First-principles data

Compound; System; Method; Remark; Result
SiBr3I(a) → SiBr2I(a) + Br(a) on the Si-terminated (10-12) face of TaSi2; -; r2SCAN+rVV10//rev-vdW-DF2; the same calculation in rev-vdW-DF2 missed its lab check; "activation energy from the adsorbed reactant 0.48 eV; saddle-point energy with respect to the gaseous reactant -0.07 eV"
the reaction Si2Cl6* → SiCl2SiCl3* + Cl* on Co/Si-terminated CoSi(100); -; RPBE//rev-vdW-DF2; the reactant is unbound in this method, so this means little; activation energy from the adsorbed reactant 0.09 eV
the reaction Co(acac)* → Co(CH3C(O)CHC(CH2)O)* + H* on Co(0001); acac: acetylacetonate; optB88-vdW//rev-vdW-DF2; the same calculation in rev-vdW-DF2 missed its lab check; activation energy from the adsorbed reactant 0.45 eV
CHCHO* dissociation into HCO* and CH* on Rh(111); -; optB88-vdW//rev-vdW-DF2; the same calculation in rev-vdW-DF2 missed its lab check; activation energy from the adsorbed reactant 0.64 eV
H loss from cyclo[C(CHC)CHCHCHCHCH]* to the surface, giving cyclo[C(CHC)CHCCHCHCH]* + H*, on Ru(0001); -; optB88-vdW//rev-vdW-DF2; the same calculation in rev-vdW-DF2 missed its lab check; activation energy from the adsorbed reactant 0.93 eV
Mo–OH bond cleavage in adsorbed Mo(OH), giving Mo* + OH*, on Mo(111); -; rev-vdW-DF2; this method missed its lab check; activation energy from the adsorbed reactant 0.68 eV
the reaction AlH(N(CH3)2)2* → AlH(N(CH3)2)* + N(CH3)2* on Al/Rh-terminated RhAl(110); -; RPBE//rev-vdW-DF2; -; "activation energy from the adsorbed reactant 0.74 eV; saddle-point energy with respect to the gaseous reactant -1.12 eV"
surface reaction Al(N(CH3)2)3Br(ads) → Al(N(CH3)2)3(ads) + Br(ads) on Al3Ta(110) with Al termination; -; r2SCAN+rVV10//rev-vdW-DF2; the same calculation in rev-vdW-DF2 missed its lab check; activation energy from the adsorbed reactant 0.72 eV
dissociation of adsorbed C2H6 into 2 adsorbed CH3 on the Al/Ni-terminated NiAl(110) surface; -; optB88-vdW//rev-vdW-DF2; "the same calculation in rev-vdW-DF2 missed its lab check; the surface itself rearranges"; "activation energy from the adsorbed reactant 2.87 eV; saddle-point energy with respect to the gaseous reactant 2.62 eV"
AlFI(ads) → AlI(ads) + F(ads) on CoAl(110) with mixed Al/Co termination; -; r2SCAN+rVV10//rev-vdW-DF2; "the same calculation in rev-vdW-DF2 missed its lab check; a bond is so stretched that an adsorbate may be little more than its pieces; the slab's lower magnetic state isn't used"; activation energy from the adsorbed reactant 1.60 eV
decomposition of surface-bound CCHCHO to surface-bound CHCHC and oxygen adatom on Ir(111); -; optB88-vdW//rev-vdW-DF2; the same calculation in rev-vdW-DF2 missed its lab check; activation energy from the adsorbed reactant 1.54 eV
reaction TiCpCl3* → TiCpCl2* + Cl* on Al-terminated Al3Ti(110); -; r2SCAN+rVV10//rev-vdW-DF2; "the same calculation in rev-vdW-DF2 missed its lab check; may include the slab's own magnetism"; "activation energy from the adsorbed reactant 0.40 eV; saddle-point energy with respect to the gaseous reactant -0.72 eV"
the reaction C2H2* → CHC* + H* on Si-terminated CoSi2(111); -; RPBE//rev-vdW-DF2; -; "activation energy from the adsorbed reactant 1.78 eV; saddle-point energy with respect to the gaseous reactant -0.06 eV"
the reaction Mo(NH3)(PF3)2* → Mo(NH2)(PF3)2* + H* on Mo/N-terminated β-Mo2N(001); -; r2SCAN+rVV10//rev-vdW-DF2; the same calculation in rev-vdW-DF2 missed its lab check; activation energy from the adsorbed reactant 1.05 eV
decomposition of surface-bound CH3C(CH2)CH3 to surface-bound CH3C(CH2)CH2 and hydrogen adatom on W(110); -; RPBE//rev-vdW-DF2; -; "activation energy from the adsorbed reactant 0.58 eV; saddle-point energy with respect to the gaseous reactant 0.08 eV"
TaN(10-11) surface reaction NH2* → NH* + H* (ε phase, N-terminated slab); -; optB88-vdW//rev-vdW-DF2; the same calculation in rev-vdW-DF2 missed its lab check; activation energy from the adsorbed reactant 1.06 eV
reaction Ir(C2H4)2(Cp)* → Ir(C2H4)(Cp)* + C2H4* on Al/Ir-terminated IrAl(110); -; RPBE//rev-vdW-DF2; "only an estimate, as no saddle converged; the reactant is unbound in this method, so this means little"; activation energy from the adsorbed reactant 2.09 eV
splitting of cyclo[CCH2CH2CHCHCH2CH2CH] into cyclo[CCH2CHCHCHCH2CH2CH] and atomic hydrogen on silicon-terminated IrSi(011) (all species adsorbed, axes b < a < c); -; optB88-vdW//rev-vdW-DF2; the same calculation in rev-vdW-DF2 missed its lab check; activation energy from the adsorbed reactant 0.14 eV
dissociation of adsorbed SiH3CH2CHCH2 into adsorbed SiH2CH2CHCH2 and an adsorbed H atom on Ni-terminated δ-Ni2Si(100) (axes b < a < c); -; r2SCAN+rVV10//rev-vdW-DF2; "the same calculation in rev-vdW-DF2 missed its lab check; it probably has a faster way to split"; "activation energy from the adsorbed reactant 0.02 eV; saddle-point energy with respect to the gaseous reactant -3.17 eV"
formation of SiF3* and an adsorbed fluorine atom from SiF4* on silicon-terminated C49-type TiSi2(021) (Miller indices for a < c < b); -; rev-vdW-DF2; "this method missed its lab check; DFT didn't follow the whole path"; "activation energy from the adsorbed reactant 0.44 eV; saddle-point energy with respect to the gaseous reactant 0.25 eV"
the reaction CHC(C)NCHC* → CCHNCC* + CH* on Ni(111); -; r2SCAN+rVV10//rev-vdW-DF2; the same calculation in rev-vdW-DF2 missed its lab check; activation energy from the adsorbed reactant 0.71 eV
the reaction AlH(CH3)Cl* → AlHCl* + CH3* on Al/Sc-terminated Al3Sc(111); -; r2SCAN+rVV10//rev-vdW-DF2; the same calculation in rev-vdW-DF2 missed its lab check; "activation energy from the adsorbed reactant 0.72 eV; saddle-point energy with respect to the gaseous reactant -1.15 eV"
the reaction CHNH2* → NH2* + CH* on Al-terminated θ-CuAl2(001); -; RPBE//rev-vdW-DF2; -; activation energy from the adsorbed reactant 1.02 eV
MoSi2(10-11) surface reaction SiCl3N(CH3)2* → SiCl2N(CH3)2* + Cl* (hexagonal crystal structure, Si-terminated slab); -; r2SCAN+rVV10//rev-vdW-DF2; "the same calculation in rev-vdW-DF2 missed its lab check; the saddle is mainly another motion than the bond's breaking"; "activation energy from the adsorbed reactant 0.77 eV; saddle-point energy with respect to the gaseous reactant 0.09 eV"